Calculated properties

We ran HSE on BiPS4 (P21/c) and found that its calculated layer band gap is 2.93 eV. When PbTiO₃ (P2₁/m) is calculated with HSE, the calculated layer band gap is 4.07 eV. We ran HSE on Ag2MnP2S6 (C2/c) and found that its calculated layer band gap is 3.29 eV. We ran HSE on InSiSe₃ (P-31m) and found that its calculated layer band gap is 2.35 eV. We ran r2SCAN+rVV10 on Ca₃Rh (Cmcm) and found that its calculated layer band gap is 0.00 eV. When CoPaTe₂ (R3m) is calculated with HSE, the calculated layer band gap is 1.01 eV. We ran HSE on PtTi₂Se₆ (C2/m) and found that its calculated layer band gap is 0.43 eV. We ran r2SCAN+rVV10 on K₃Sn₅Cl₃F₁₀ (Cmcm) and found that its calculated layer band gap is 3.65 eV, its calculated layer least direct gap is 3.94 eV and its calculated layer band gap with spin-orbit coupling is 3.64 eV.